We ran r2SCAN + Boltzmann transport with a constant relaxation time on ScOs2 (P63/mmc) (r2SCAN structure) (remark: this method missed its lab check on Hall coefficients for a constant mean free path; a component's sign depends on the scattering that is assumed; so anisotropic that a polycrystal's value can lie far from the mean) and found that its ordinary RH (B ∥ a, B → 0, 295 K) is 0.929 ×10⁻¹⁰ m³/C, its low-field ordinary RH (295 K, H ∥ c) is -1.32 ×10⁻¹⁰ m³/C and its ordinary Hall coefficient R0 in the weak-field limit at 295 K, averaged over directions (negative for electron-like carriers) is 0.179 ×10⁻¹⁰ m³/C.
We ran PBEsol + Boltzmann transport with a constant relaxation time on HfOsSi (Ima2, no. 46) (crystal structure from r2SCAN, cell edges c, a, b in order of increasing length) (remark: the same calculation in r2SCAN missed its lab check on Hall coefficients for a constant mean free path; so anisotropic that a polycrystal's value can lie far from the mean) and found that its ordinary RH (B ∥ a, B → 0, 295 K) is 6.23 ×10⁻¹⁰ m³/C, its ordinary Hall coefficient R0 at 295 K in a weak field parallel to b (negative for electron-like carriers) is 5.25 ×10⁻¹⁰ m³/C, its low-field ordinary RH (295 K, H ∥ c) is -1.89 ×10⁻¹⁰ m³/C and its ordinary Hall coefficient R0 in the weak-field limit at 295 K, averaged over directions (negative for electron-like carriers) is 3.20 ×10⁻¹⁰ m³/C.
When SrOs₂P₂ (I4/mmm, no. 139) (geometry optimized at the r²SCAN level) is calculated with PBEsol + Boltzmann transport with a constant mean free path (remark: the same calculation in r2SCAN missed its lab check), the ordinary RH (B ∥ a, B → 0, 295 K) is 3.66 ×10⁻¹⁰ m³/C, the low-field ordinary RH (295 K, H ∥ c) is -2.77 ×10⁻¹⁰ m³/C and the ordinary Hall coefficient R0 in the weak-field limit at 295 K, averaged over directions (negative for electron-like carriers) is 1.51 ×10⁻¹⁰ m³/C.
When LaMgAg (P6̄2m, no. 189) (geometry optimized at the r²SCAN level) is calculated with r2SCAN + SOC + Boltzmann transport with a constant relaxation time (remark: the same calculation in r2SCAN missed its lab check on Hall coefficients for a constant mean free path), the ordinary RH (B ∥ a, B → 0, 295 K) is 1.61 ×10⁻¹⁰ m³/C, the low-field ordinary RH (295 K, H ∥ c) is 9.09 ×10⁻¹⁰ m³/C and the ordinary Hall coefficient R0 in the weak-field limit at 295 K, averaged over directions (negative for electron-like carriers) is 4.10 ×10⁻¹⁰ m³/C.
When Ti₃Rh₅ (Pbam, no. 55) (crystal structure from r2SCAN, cell edges c, a, b in order of increasing length) is calculated with HSE06 + Boltzmann transport with a constant mean free path (remark: the same calculation in r2SCAN missed its lab check), the ordinary RH (B ∥ a, B → 0, 295 K) is 4.38 ×10⁻¹⁰ m³/C, the ordinary Hall coefficient R0 at 295 K in a weak field parallel to b (negative for electron-like carriers) is 3.08 ×10⁻¹⁰ m³/C, the low-field ordinary RH (295 K, H ∥ c) is 6.06 ×10⁻¹⁰ m³/C and the ordinary Hall coefficient R0 in the weak-field limit at 295 K, averaged over directions (negative for electron-like carriers) is 4.50 ×10⁻¹⁰ m³/C.
We ran r2SCAN + Boltzmann transport with a constant mean free path on CrB-type SrSi (Cmcm) (r2SCAN structure, axes c < a < b) (remark: this method missed its lab check; the mean Hall coefficient's sign depends on the scattering that is assumed; the bands' parts of the mean Hall coefficient nearly cancel, so unequal scattering could change even its sign; so anisotropic that a polycrystal's value can lie far from the mean) and found that its ordinary RH (B ∥ a, B → 0, 295 K) is -19.9 ×10⁻¹⁰ m³/C, its ordinary Hall coefficient R0 at 295 K in a weak field parallel to b (negative for electron-like carriers) is 15.5 ×10⁻¹⁰ m³/C, its low-field ordinary RH (295 K, H ∥ c) is -6.86 ×10⁻¹⁰ m³/C and its ordinary Hall coefficient R0 in the weak-field limit at 295 K, averaged over directions (negative for electron-like carriers) is -3.74 ×10⁻¹⁰ m³/C.
We ran PBEsol + Boltzmann transport with a constant mean free path on BaPt₂Ga₂ (P2₁/c, no. 14) (r²SCAN geometry, b < c < a setting) (remark: the same calculation in r2SCAN missed its lab check; a component's sign depends on the scattering that is assumed; so anisotropic that a polycrystal's value can lie far from the mean) and found that its ordinary Hall coefficient R0 in the weak-field limit at 295 K, averaged over directions (negative for electron-like carriers) is 4.66 ×10⁻¹⁰ m³/C.
When rock-salt scandium bismuthide is calculated with RPBE + Boltzmann transport with electron-phonon scattering (remark: the same calculation in r2SCAN missed its lab check on Hall coefficients for a constant mean free path; without dispersion, so weakly bound layers or chains may lie too far apart), the ordinary RH at 295 K (low-field limit, negative if electron-like) is 9.90 ×10⁻¹⁰ m³/C and the μ_Hall (T = 295 K, e-ph scattering only) is 45 cm2/V·s.
When NbReSi (Ima2) (r2SCAN structure, axes c < a < b) is calculated with HSE06 + Boltzmann transport with a constant relaxation time (remark: the same calculation in r2SCAN missed its lab check on Hall coefficients for a constant mean free path; the mean Hall coefficient's sign depends on the scattering that is assumed), the ordinary RH (B ∥ a, B → 0, 295 K) is 8.90 ×10⁻¹⁰ m³/C, the ordinary Hall coefficient R0 at 295 K in a weak field parallel to b (negative for electron-like carriers) is -15.3 ×10⁻¹⁰ m³/C, the low-field ordinary RH (295 K, H ∥ c) is 3.73 ×10⁻¹⁰ m³/C and the ordinary Hall coefficient R0 in the weak-field limit at 295 K, averaged over directions (negative for electron-like carriers) is -0.877 ×10⁻¹⁰ m³/C.
When Nb₃Ru₅B₂ (P4/mbm, no. 127) (geometry optimized at the r²SCAN level) is calculated with PBEsol + Boltzmann transport with a constant mean free path (remark: the same calculation in r2SCAN missed its lab check; so anisotropic that a polycrystal's value can lie far from the mean), the ordinary RH (B ∥ a, B → 0, 295 K) is 6.08 ×10⁻¹⁰ m³/C, the low-field ordinary RH (295 K, H ∥ c) is 62.3 ×10⁻¹⁰ m³/C and the ordinary Hall coefficient R0 in the weak-field limit at 295 K, averaged over directions (negative for electron-like carriers) is 24.8 ×10⁻¹⁰ m³/C.
We ran PBEsol + Boltzmann transport with a constant mean free path on Ba2Cd3Bi4 (Cmce) (r2SCAN structure, axes a < c < b) (remark: the same calculation in r2SCAN missed its lab check; without dispersion, so weakly bound layers or chains may lie too far apart; the mean Hall coefficient's sign depends on the scattering that is assumed; may not be converged; so anisotropic that a polycrystal's value can lie far from the mean) and found that its ordinary RH (B ∥ a, B → 0, 295 K) is 28.9 ×10⁻¹⁰ m³/C, its ordinary Hall coefficient R0 at 295 K in a weak field parallel to b (negative for electron-like carriers) is 8.38 ×10⁻¹⁰ m³/C, its low-field ordinary RH (295 K, H ∥ c) is 7.18 ×10⁻¹⁰ m³/C and its ordinary Hall coefficient R0 in the weak-field limit at 295 K, averaged over directions (negative for electron-like carriers) is 14.8 ×10⁻¹⁰ m³/C.
When Ba₃Ir₄Ge₁₆ (I4/mmm, no. 139) (geometry optimized at the r²SCAN level) is calculated with PBEsol + Boltzmann transport with a constant mean free path (remark: the same calculation in r2SCAN missed its lab check; a component's sign depends on the scattering that is assumed), the ordinary RH (B ∥ a, B → 0, 295 K) is 1.61 ×10⁻¹⁰ m³/C, the low-field ordinary RH (295 K, H ∥ c) is -0.752 ×10⁻¹⁰ m³/C and the ordinary Hall coefficient R0 in the weak-field limit at 295 K, averaged over directions (negative for electron-like carriers) is 0.826 ×10⁻¹⁰ m³/C.
When LiMgPdSn (F4̄3m, no. 216) (geometry optimized at the r²SCAN level) is calculated with r2SCAN + Boltzmann transport with a constant relaxation time (remark: this method missed its lab check on Hall coefficients for a constant mean free path), the ordinary RH at 295 K (low-field limit, negative if electron-like) is 2.05 ×10⁻¹⁰ m³/C.
We ran r2SCAN + Boltzmann transport with a constant relaxation time on Lu₃Cu₃Ga₈ (Immm, no. 71) (r²SCAN geometry, a < b < c setting) (remark: this method missed its lab check on Hall coefficients for a constant mean free path; the mean Hall coefficient's sign depends on the scattering that is assumed) and found that its ordinary RH (B ∥ a, B → 0, 295 K) is -0.252 ×10⁻¹⁰ m³/C, its ordinary Hall coefficient R0 at 295 K in a weak field parallel to b (negative for electron-like carriers) is -2.00 ×10⁻¹⁰ m³/C, its low-field ordinary RH (295 K, H ∥ c) is 9.56 ×10⁻¹⁰ m³/C and its ordinary Hall coefficient R0 in the weak-field limit at 295 K, averaged over directions (negative for electron-like carriers) is 2.44 ×10⁻¹⁰ m³/C.
When Pd₃Bi₂S₂ (C2/m, no. 12) (r²SCAN geometry, cell setting with c < b < a) is calculated with LAK + Boltzmann transport with a constant mean free path (remark: the same calculation in r2SCAN missed its lab check; so anisotropic that a polycrystal's value can lie far from the mean), the ordinary Hall coefficient R0 in the weak-field limit at 295 K, averaged over directions (negative for electron-like carriers) is 1.74 ×10⁻¹⁰ m³/C.
We ran PBEsol + Boltzmann transport with a constant mean free path on TaRuP (Pnma, no. 62) (r²SCAN meta-GGA geometry, axes labelled c, a, b from longest to shortest) (remark: the same calculation in r2SCAN missed its lab check; a component's sign depends on the scattering that is assumed; so anisotropic that a polycrystal's value can lie far from the mean) and found that its ordinary RH (B ∥ a, B → 0, 295 K) is 11.3 ×10⁻¹⁰ m³/C, its ordinary Hall coefficient R0 at 295 K in a weak field parallel to b (negative for electron-like carriers) is -4.40 ×10⁻¹⁰ m³/C, its low-field ordinary RH (295 K, H ∥ c) is -7.90 ×10⁻¹⁰ m³/C and its ordinary Hall coefficient R0 in the weak-field limit at 295 K, averaged over directions (negative for electron-like carriers) is -0.341 ×10⁻¹⁰ m³/C.